compound	space group	case	measured	functional	result
Au1 Ge1 In1 S2 Se2	C2, #5	+0.8% uniaxial strain along [100]	-	HSE	longest distance from Ge to its first shell of neighbours 2.370 Å; mean transverse strain -0.163 %
Hf1 Mo1 Se8 Sn2	C2/m, #12	-	-	r2SCAN+rVV10	shortest distance from Mo to its first shell of neighbours 2.592 Å; longest distance from Mo to its first shell of neighbours 2.611 Å
Heusler Co2MnGa	-	-0.8% uniaxial strain along [110]	unstrained Co2MnGa (L21, Fm-3m): ordered moment = 3 μB (for Mn)	GGA-PBEsol	density of states within about 0.2 eV of the Fermi level 0.552 states/eV per atom; mean Fermi velocity 1.900 10⁵ m/s; spin polarisation near the Fermi level 75.69 %; largest spin moment on one atom 2.654 μB; magnetocrystalline anisotropy (positive for an easy axis) -0.004 meV/atom; magnetocrystalline anisotropy per volume (positive for an easy axis) -0.051 MJ/m³
Au1 Pd2 Sn1	P4/mmm, #123	-	-	LDA	density of states within about 0.2 eV of the Fermi level 0.641 states/eV per atom; mean Fermi velocity 4.351 10⁵ m/s
Ag1 Mo1 P2 S6	P2/c, #13	-	-	r2SCAN+rVV10	volume 19.9 Å³ per atom
Sn2 Te3	R-3m, #166	+3.6% biaxial strain in the (0001) plane	-	rev-vdW-DF2	volume 32.1 Å³ per atom
VGa2O4	Imma	-	-	CHGNet 0.3.0 (machine-learned potential)	lowest optical phonon at the zone centre (negative if imaginary) 95.04 cm⁻¹
Pb1 S1 Se1 Sr1	R3m, #160	-	-	LDA	volume 27.3 Å³ per atom
As2 O2 S1	C2, #5	-	-	HSE06+BSE	binding energy of the lowest direct exciton 0.664 eV; energy of the lowest bright exciton 3.324 eV; refractive index at 589 nm with excitons 2.404
ordered MgSe0.5S0.5	P-4m2, #115	-1% uniaxial strain along [100]	-	PBEsol+D3(BJ)	energy relative to the unstrained cell 0.372 meV/atom; uniaxial stress, positive in tension -0.454 GPa
beta-Li3N	P63/mmc	+4.5% shear strain between [11-20] and [1-100]	-	HLE16	mean electron effective mass 0.43 electron masses
Ba2SnO4	Fddd	-	-	LDA	mean electron effective mass 0.38 electron masses
F6 Hg1 Sn1	R-3, #148	on the lattice of HgVF6	-	GGA-PBEsol	mean distance to the nearest neighbour 2.014 Å; mean distance from the Sn site to its 6 nearest neighbours 1.975 Å
Ge1 Rh1 Sc1	P-62m, #189	-	-	vdW-DF2	density of states within about 0.2 eV of the Fermi level 0.417 states/eV per atom
C4 Cr2 Mo1 Ta1	Pmm2, #25	+1.5% uniaxial strain along [010]	-	r²SCAN	volume 9.7 Å³ per atom
Cl	Cmce, #64	at 3 GPa	-	LDA	lowest optical phonon at the zone centre (negative if imaginary) 41.78 cm⁻¹